- Hf4NO (space group P21/c): SevenNet-0 (machine-learned potential) Hill shear modulus 53.15 GPa, Hill Young's modulus E_H 142.4 GPa, Poisson's ratio from the Hill-averaged bulk and shear moduli 0.340, speed of sound (longitudinal, polycrystalline) 4.032 km s⁻¹, transverse acoustic velocity v_T in polycrystalline form 1.987 km s⁻¹, Debye temperature from elastic constants 267.6 K
- Ag4Cu (space group Pmmm): HSE (remark: doubtful: it includes the strain energy of another functional's geometry) enthalpy of formation 0.05 eV per atom
- PtPd5 (space group P-6m2), (11-20) surface, 8.2 Å film: r²SCAN+SOC workfunction 4.84 eV
- Ta3WMo2 (space group Cmmm): HSE DOS within ~0.2 eV of E_F 0.641 states/eV per atom